A complex of fluorine incorporated on the nitrogen sublattice and phosphorus incorporated on the nitrogen sublattice in wurtzite GaN (charge +1, spin 1/2, about C1 symmetry, nucleus: Ga with 3 N at 1.91 to 1.94 Å, 2.96 Å from the atom with the most spin) was studied in PBEsol on HSE06 geometries (remark: this charge is never the stable one; the isotropic part lacks core polarization), where its Fermi contact term for ⁶⁹Ga equals 389 MHz and its ⁶⁹Ga anisotropic hyperfine parameter b (A∥ = a + 2b) equals 37.7 MHz.
A complex of zinc incorporated on the gallium sublattice and zinc incorporated on the gallium sublattice in monoclinic Ga2O3 (charge -1, spin 1/2, on the Ga site with 4 O at a mean 1.84 Å and the Ga site with 4 O at a mean 1.84 Å, about Cs symmetry, nucleus: Ga with 6 O at 1.95 to 2.02 Å, 3.46 Å from the atom with the most spin) was studied in DD-PBE0 on HSE06 geometries (remark: the isotropic part lacks core polarization), where its Fermi contact term for ⁶⁹Ga equals -6.92 MHz and its ⁶⁹Ga anisotropic hyperfine parameter b (A∥ = a + 2b) equals 0.43 MHz.